Within transition-state theory on rev-vdW-DF2//r2SCAN+rVV10, the reaction Mo(CO)6 → Mo(CO)5* + CO at a full inhibitor layer of CF3COOH (bound by CF3COOH + OH* → C2O2F3* + H2O; 3.4 per nm²) on amorphous SiO₂ with 4.1 OH per 100 Å² of surface (A = 1.45 nm², P = 10 Pa) (remark: not checked against measurements; an unconfirmed saddle; one patch of a glass that a learned potential made; the slab has a lower form; with estimated vibrations) is found to have a base-10 logarithm of the unimolecular rate constant from the adsorbed state in s⁻¹ at 250 °C of -5.2.
Within transition-state theory on optB88-vdW//r2SCAN+rVV10, the reaction O-H* + HfCp(OMe)3 → O-Hf(OMe)3* + CpH (HfCp(OMe)3 = (cyclopentadienyl)trimethoxohafnium) on amorphous HfO₂ with 6.7 OH per 100 Å² of surface (A = 1.19 nm², P = 10 Pa) (remark: r2SCAN+rVV10 missed its lab check on sticking probabilities; one patch of a glass that a learned potential made; with estimated vibrations) is found to have a base-10 logarithm of the unimolecular rate constant from the adsorbed state in s⁻¹ at 250 °C of 4.7.
Within transition-state theory on rev-vdW-DF2//r2SCAN+rVV10, the reaction [C2H5O]* + HfCl4 → Cl* + [C2H5O]HfCl3 at a full inhibitor layer of ethanol (bound by EtOH → C2H5O* + ½ H2; 6.7 per nm²), less one molecule per cell, on bare W(110) surface (A = 1.48 nm², P = 10 Pa) (remark: not checked against measurements; from a constrained structure, not a true saddle; the reference layer relaxed to a lower form; the top may be a constrained point on the way into the layer; with estimated vibrations) is found to have a base-10 logarithm of the unimolecular rate constant from the adsorbed state in s⁻¹ at 250 °C of 0.2.
Within transition-state theory on ωB97M-V//r2SCAN+rVV10, the reaction [C5H7O2]* + Mo(NtBu)2(NMe2)2 → NMe2* + [C5H7O2]Mo(NtBu)2(NMe2)* (Mo(NtBu)2(NMe2)2 = bis(tert-butylimido)bis(dimethylamido)molybdenum) at a full inhibitor layer of acetylacetone (enol) (bound by Hacac + OH* → C5H7O2* + H2O; 3.6 per nm²), less one molecule per cell, on amorphous Al₂O₃ with 7.2 OH per 100 Å² of surface (A = 1.11 nm², P = 10 Pa) (remark: not checked against measurements; a lower path may exist; crowded by its periodic images; one patch of a glass that a learned potential made; the slab has a lower form; with estimated vibrations) is found to have a base-10 logarithm of the unimolecular rate constant from the adsorbed state in s⁻¹ at 250 °C of -16.5.
Within transition-state theory on optB88-vdW//r2SCAN+rVV10, the reaction [C2H3O2]* + WF6 → F* + [C2H3O2]WF5 at a full inhibitor layer of acetic acid (bound by AcOH + NH2* → C2H3O2* + NH3; 4.3 per nm²) on a-Si₃N₄ with 4.3 NH₂/nm² and 4.3 NH/nm² (A = 1.16 nm², P = 10 Pa) (remark: not checked against measurements; a higher saddle may lie on the way; from a constrained structure, not a true saddle; its edge-sharing tetrahedra may be unusually reactive; one patch of a glass that a learned potential made; the slab has a lower form; with estimated vibrations) is found to have a base-10 logarithm of the unimolecular rate constant from the adsorbed state in s⁻¹ at 400 °C of 1.4.
Within transition-state theory on optB88-vdW//r2SCAN+rVV10, the reaction [C4H10O3P]* + Mo(PhEt)2 → [C4H10O3P]Mo(PhEt)* + PhEt (Mo(PhEt)2 = bis(ethylbenzene)molybdenum) at a full inhibitor layer of butylphosphonic acid (bound by BuPO3H2 → PC4H10O3* + ½ H2; 5.6 per nm²), less one molecule per cell, on TiN(100) (clean surface) (A = 1.78 nm², P = 10 Pa) (remark: not checked against measurements; from a constrained structure, not a true saddle; its electronic state is in doubt; with estimated vibrations) is found to have a base-10 logarithm of the unimolecular rate constant from the adsorbed state in s⁻¹ at 250 °C of -39.0.
The reaction Si-H* + SiH2Cl2 → Si-Cl* + SiH3Cl on H-terminated Si₀.₅Ge₀.₅(100)-(2×1) (one H per dimer atom) (A = 1.22 nm², P = 10 Pa) was studied in transition-state theory on rev-vdW-DF2//r2SCAN+rVV10 (remark: this method missed its lab check on sticking probabilities; one random arrangement of the alloy; with estimated vibrations), where its base-10 logarithm of the unimolecular rate constant from the adsorbed state in s⁻¹ at 250 °C equals -0.8.
Within transition-state theory on optB88-vdW//r2SCAN+rVV10, the reaction SiMe3(NMe2) → SiMe3* + NMe2* (SiMe3(NMe2) = (dimethylamino)trimethylsilane) on bare Cu(111) surface (A = 0.88 nm², P = 10 Pa) (remark: r2SCAN+rVV10 missed its lab check on sticking probabilities; with estimated vibrations) is found to have a base-10 logarithm of the unimolecular rate constant from the adsorbed state in s⁻¹ at 250 °C of -4.3.
The reaction SiH3(NiPr2) → SiH3* + NiPr2* (SiH3(NiPr2) = (diisopropylamino)silane) at a full inhibitor layer of butanethiol (bound by BuSH → C4H9S* + ½ H2; 5.7 per nm²) on bare Ru(0001) (1.57 nm² cell, gas at 10 Pa) was studied in transition-state theory on rev-vdW-DF2//r2SCAN+rVV10 (remark: not checked against measurements; from a constrained structure, not a true saddle; the inhibitors move aside, over an unknown barrier; with estimated vibrations), where its base-10 logarithm of the unimolecular rate constant from the adsorbed state in s⁻¹ at 250 °C equals -42.3.
The reaction [C5H13O2Si]* + Hf(NMe2)4 → NMe2* + [C5H13O2Si]Hf(NMe2)3* (Hf(NMe2)4 = tetrakis(dimethylamido)hafnium) at a full inhibitor layer of trimethoxy(propyl)silane (bound by Si(nPr)(OMe)3 + H* → SiC5H13O2* + CH4O; 2.3 per nm²) on hydroxylated monoclinic ZrO₂(-111) facet bearing 4.5 bridging OH groups per square nanometer (A = 1.33 nm², P = 10 Pa) was studied in transition-state theory on rev-vdW-DF2//r2SCAN+rVV10 (remark: not checked against measurements; from a constrained structure, not a true saddle; with estimated vibrations), where its base-10 logarithm of the unimolecular rate constant from the adsorbed state in s⁻¹ at 250 °C equals -33.0.
The reaction Ru(tmm)(CO)3 → Ru(tmm)(CO)2* + CO* (Ru(tmm)(CO)3 = tricarbonyl(trimethylenemethane)ruthenium) at a full inhibitor layer of acetic acid (bound by AcOH → C2H3O* + O* + ½ H2; 3.9 per nm²), less one molecule per cell, on bare Mo(110) (1.54 nm² cell, gas at 10 Pa) was studied in transition-state theory on rev-vdW-DF2//r2SCAN+rVV10 (remark: not checked against measurements; from a constrained structure, not a true saddle; the inhibitors move aside, over an unknown barrier; the top may be a constrained point on the way into the layer; with estimated vibrations), where its base-10 logarithm of the unimolecular rate constant from the adsorbed state in s⁻¹ at 250 °C equals -0.9.
Within transition-state theory on ωB97M-V//r2SCAN+rVV10, the reaction [C4H12NSi]* + Ru(tmm)(CO)3 → [C4H12NSi]Ru(tmm)(CO)2* + CO (Ru(tmm)(CO)3 = tricarbonyl(trimethylenemethane)ruthenium) at a full inhibitor layer of bis(dimethylamino)dimethylsilane (bound by SiMe2(NMe2)2 + H* → SiC4H12N* + C2H7N; 2.0 per nm²), less one molecule per cell, on amorphous TiO2 with 4.1 OH per nm² (1.46 nm² cell, gas at 10 Pa) (remark: not checked against measurements; an unconfirmed saddle; one patch of a glass that a learned potential made; with estimated vibrations) is found to have a base-10 logarithm of the unimolecular rate constant from the adsorbed state in s⁻¹ at 250 °C of -7.0.